When Zn2Ga2S2Se3 (P-3m1, trigonal) is calculated with DFT (LDA), the calculated band gap is 0.4 eV.
We ran MACE-MPA-0 (machine-learned potential) on ScMn2 (Fd-3m, cubic) (remark: without LO-TO splitting) and found that its highest zone-center phonon is 268 cm-1.